* C1 N6 Nb6 W1 [Cm], N-site P (site 3 of 6), substituted fraction x = 1/12: DFT (PBEsol) substitution energy E_sub 2.69 eV
* akimotoite (MgSiO3) [R-3], O-site C, substituted fraction x = 1/42: vdW-DF (remark: doubtful: it includes the strain energy of another functional's geometry) substitution energy E_sub 8.82 eV
* Al2 Cu3 Ti1 [P63/mmc], Al-site In, substituted fraction x = 1/12: DFT (PBEsol) substitution energy E_sub 0.82 eV
* Al1 Co1 Ir1 Ta1 [P4mm], Ta-site Nb, substituted fraction x = 1/8: PET-OMat-S (machine-learned potential) substitution energy E_sub 0.14 eV
* YCo2AlC [Cmcm], Cu substituting for Co, 1 in 12: HSE06 hybrid DFT substitution energy E_sub 0.06 eV
* Ca2 Na3 O6 Ta1 [Fddd], O-site N (site 1 of 2), substituted fraction x = 1/12: DFT (PBEsol) substitution energy E_sub 5.58 eV
* Al5 In1 P4 Sb2 [P1], P-site Te (site 2 of 4), substituted fraction x = 1/12: DFT (PBEsol) substitution energy E_sub 1.01 eV
* Al2 As3 Ga4 P3 [Pm], Al-site Pb (next to 2 As and 2 P), substituted fraction x = 1/4: HSE06 hybrid DFT (remark: doubtful: it includes the strain energy of another functional's geometry) substitution energy E_sub 2.66 eV